Calculated properties

When FeSb2O6 (P-31m, no. 162) (P-31m configuration, 33% heteroatomic pairs) is calculated with GGA-PBEsol, the DOS within ~0.4 eV of EF is 0.328 states/eV per atom, the electron spin polarization in an energy window around EF is -67.58 % and the largest atomic spin magnetic moment is 1.591 μB.

When AsSe (Cmc21) (at 4.5 GPa) is calculated with r2SCAN+D3(BJ), the DOS within ~0.4 eV of EF is 0.327 states/eV per atom.

We ran GGA-PBEsol on alpha-TiPd and found that its DOS within ~0.4 eV of EF is 1.182 states/eV per atom.

When CoNiAlSi2 (Cm) is calculated with GGA-PBEsol, the DOS within ~0.4 eV of EF is 0.242 states/eV per atom and the ΔE relative to the P2/c configuration is 4.289 meV atom⁻¹.